First-principles data

the gas-phase dissociation Se(NEtMe)2⁻ (in loosely held pieces) → Se(NEtMe)⁻ + NEtMe was studied in ωB97M-V//ωB97X-D3(BJ) (remark: not checked against measurements), where its dissociation energy D_0 equals 0.38 eV. Within ωB97M-V//ωB97X-D3(BJ), the reaction Cr(CO)₄(N₂)⁺(g) → Cr(CO)₄⁺(g) + N₂(g) (remark: not checked against measurements; far from the other functionals; the double hybrid and the other functionals disagree; a ground state's spin is unsure) is found to have a dissociation energy D_0 of 0.13 eV. Within ωB97M-V//ωB97X-D3(BJ), the gas-phase dissociation TiCl3(hmds)⁺ → TiCl3 + hmds⁺ (rearranged) (hmds: bis(trimethylsilyl)amido) (remark: not checked against measurements) is found to have a dissociation energy D_0 of 0.24 eV. the gas-phase dissociation Ge(NH2)(dmamp)⁻ (rearranged) → Ge(NH2)⁻ + dmamp (dmamp: 1-dimethylamino-2-methyl-2-propoxo) was studied in ωB97M-V//ωB97X-D3(BJ) (remark: not checked against measurements; the ion is at best metastable; a dipole-bound anion wouldn't show in this basis), where its dissociation energy D_0 equals 3.62 eV. the gas-phase dissociation FeCpEt(CO)2⁺ → FeCpEt(CO) + CO⁺ was studied in ωB97M-V//ωB97X-D3(BJ) (remark: not checked against measurements; a ground state's spin is unsure), where its dissociation energy D_0 equals 8.19 eV. the gas-phase dissociation BCl2(NiPr2)⁺ → BCl2 + NiPr2⁺ (rearranged) was studied in ωB97M-V//ωB97X-D3(BJ) (remark: not checked against measurements), where its dissociation energy D_0 equals 1.34 eV. Within ωB97M-V//ωB97X-D3(BJ), the gas-phase dissociation Ni(OH)(dmamp)⁺ → Ni(dmamp)⁺ + OH (dmamp: 1-dimethylamino-2-methyl-2-propoxo) (remark: not checked against measurements) is found to have a dissociation energy D_0 of 2.44 eV. Within ωB97M-V//ωB97X-D3(BJ), the gas-phase dissociation Pt(MeCp)Me2(NH2)⁻ (rearranged) → Pt(MeCp)Me2 + NH2⁻ (remark: not checked against measurements) is found to have a dissociation energy D_0 of 2.39 eV. Within ωB97M-V//ωB97X-D3(BJ), the gas-phase dissociation Ti(NCO)(NMe2)3⁺ → Ti(NMe2)3⁺ + NCO (remark: not checked against measurements) is found to have a dissociation energy D_0 of 3.19 eV. the gas-phase dissociation NiMe2(cod)⁻ → NiMe(cod)⁻ (rearranged) + CH3 (cod: 1,5-cyclooctadiene) was studied in ωB97M-V//ωB97X-D3(BJ) (remark: not checked against measurements; the double hybrid and the other functionals disagree), where its dissociation energy D_0 equals 2.11 eV. the gas-phase dissociation La(NMe2)2(OH)⁺ → La(NMe2)(OH) + NMe2⁺ (rearranged) was studied in ωB97M-V//ωB97X-D3(BJ) (remark: not checked against measurements), where its dissociation energy D_0 equals 2.61 eV. Within ωB97M-V//ωB97X-D3(BJ), the gas-phase dissociation AsMe2(OiPr)⁺ → AsMe(OiPr)⁺ + CH3 (remark: not checked against measurements) is found to have a dissociation energy D_0 of 1.79 eV. the gas-phase dissociation PtCpMe3⁻ (rearranged) → PtMe3⁻ + Cp was studied in ωB97M-V//ωB97X-D3(BJ) (remark: not checked against measurements), where its dissociation energy D_0 equals 1.55 eV. the gas-phase dissociation MnCp(CO)(N2)⁺ → Mn(CO)(N2) + Cp⁺ was studied in ωB97M-V//ωB97X-D3(BJ) (remark: not checked against measurements; far from the other functionals; a ground state's spin is unsure), where its dissociation energy D_0 equals 5.93 eV. the gas-phase H-loss channel [MgH(NiPr₂)]⁺ → [Mg(NiPr₂)]⁺ (isomerized) + H was studied in ωB97M-V//ωB97X-D3(BJ) (remark: not checked against measurements), where its dissociation energy D_0 equals 2.48 eV. Within ωB97M-V//ωB97X-D3(BJ), the gas-phase dissociation TaCl2(OH)⁻ (rearranged) → TaCl(OH)⁻ + Cl (remark: not checked against measurements; a ground state's spin is unsure) is found to have a dissociation energy D_0 of 4.71 eV.